Computed values

- trigonal HoAuSeS in P3m1: r2SCAN+rVV10 crystallographic density D_x 8.25 g cm⁻³, decomposition energy (negative if stable) 198 meV/atom
- cubic Sc31HfAg32 in Im-3m: r²SCAN ΔE_f -0.25 eV atom⁻¹
- rhombohedral Al4C3 in R-3m, (11-20) surface: r2SCAN+rVV10 depth of the valence band maximum below the vacuum level in semilocal DFT 4.74 eV, semilocal EA 3.06 eV
- Er3CuSiS7 in P63, (10-10) surface: HSE06, as a correction to r2SCAN+rVV10 (remark: 4f levels left out) HSE06 ionization potential of the most stable surface 6.34 eV, electron affinity χ calculated with HSE06 3.53 eV
- Cd3(BO3)(PO4) in Pna21: DD-r2SCANH with spin-orbit coupling theoretical band-gap energy 5.47 eV
- filled beta-Mn-type Mo3Pt2N: r²SCAN ΔE_f -0.41 eV atom⁻¹
- trigonal ordered Mg0.2Hg0.8Te in P3m1: r2SCAN+rVV10 volume per atom 34.5 A^3/atom
- MgHg2Te3 in Cc: HSE06+D3 volume per atom 32.9 A^3/atom
- β-Zn2V2O7: HSE06 theoretical band-gap energy 3.58 eV
- CaCu2O4 in I41/a: the study of doping limits (r2SCAN, against HSE06's band edges) n-type dopability limit below the conduction-band minimum (CBM) -1.55 eV, p-type pinning level E_pin − E_VBM 0.57 eV, lower of the n-type and p-type doping limits -1.55 eV
- rhombohedral HgGaSbTe in R3m: r²SCAN ΔE_f -0.21 eV atom⁻¹
- chalcopyrite CuInSe2 in I-42d, neutral Cu vacancy, Cu-rich: r²SCAN E_form 0.43 eV